1. the gas-phase oxidative addition Rh(EtCp) + H2 → RhH2(EtCp): ωB97X-D3(BJ) H-H distance (broken bond, in the product) 1.84 Å, H-H Mayer bond order (broken bond, in the product) 0.04, Rh-H distance (new bond in the product) 1.56 Å, Rh-H Mayer bond order (new bond in the product) 0.89, Hirshfeld charge on the Rh in the product 0.24 e